Calculated properties

- amorphous SiO₂ with a methylated surface, used as a model of SiOCH, having 2.8 Si-CH₃ and 1.4 OH per square nanometer, (2,4-dimethylpentadienyl)(ethylcyclopentadienyl)ruthenium adsorbed, supercell area of 1.45 nm²: r²SCAN+rVV10 (remark: one patch of a glass that a learned potential made; the slab may have a lower form) change in the cell's dipole moment on adsorption (positive if its positive end points outward) 0.27 e Å, ΔZPE for adsorption 0.05 eV, harmonic adsorption entropy at 250 °C and 1 bar -197 J/(mol K)
- Pca2₁ ZrO₂ with 3.12% Mg on cation sites, compensated by vacancies on 1.56% of O sites, (001) film, +1% biaxial strain, Zr₃₁MgO₆₃ SQS cell, homogeneous polarization switching with polar and spacer layers interchanged: r²SCAN+rVV10 transition-state volume per cation 34.39 Å^3, calculated bandgap energy (at the transition state) 4.37 eV
- pristine TiN(100), reaction [C2H6N]* + Ru(chd)(CO)3 → [C2H6N]Ru(chd)(CO)2* + CO (Ru(chd)(CO)3 = tricarbonyl(1,3-cyclohexadiene)ruthenium) at a full inhibitor layer of bis(dimethylamino)dimethylsilane (bound by SiMe2(NMe2)2 → SiC4H12N* + C2H6N*; 1.1 per nm²), surface cell area 1.78 nm², p = 10 Pa: transition-state theory on optB88-vdW//r²SCAN+rVV10 (remark: not checked against measurements; a spectator ligand has slipped on or left its metal; from a constrained structure, not a true saddle; its electronic state is in doubt; the true top may be higher; with estimated vibrations) log10 of the net rate per site in s⁻¹ at 150 °C, ignoring competing reactions -18.8, log10 of the net rate per site in s⁻¹ at 250 °C, ignoring competing reactions -15.8, log10 of the net rate per site in s⁻¹ at 350 °C, ignoring competing reactions -13.7
- monoclinic InGaZnO₄ (IGZO) (P2/m), missing O atom neighboring a Ga-on-Zn antisite defect (v_{O}–Ga_{Zn}), cation-ordered structure, O site coordinated by 3 In + 1 Zn (mean distance 2.12 Å), total magnetic moment 0 μB for q = +3 and 1 μB for q = +2: r2SCAN (remark: one charge is never the lowest (negative U); the pair isn't bound at some charges; such values missed their lab check) structural relaxation energy of the q = +3 state from the atomic positions of the q = +2 state 0.84 eV, mean number of phonons emitted (Huang–Rhys factor) on relaxing in charge state +3 from the charge +2 geometry 32, energy of the effective phonon mode at charge +3, 1D configuration coordinate for the +3/+2 transition 20 meV, energy of the effective phonon mode at charge +2, 1D configuration coordinate for the +3/+2 transition 18 meV, luminescence band width at 0 K for capture of a hole by the defect with charge +2 0.42 eV